- insertion reaction InF3 + SiHCl → In(SiHClF)F2 in the gas phase: ωB97X-D3(BJ) Hirshfeld (stockholder) charge of indium in the product 0.69 e, Hirshfeld (stockholder) charge of silicon in the product 0.34 e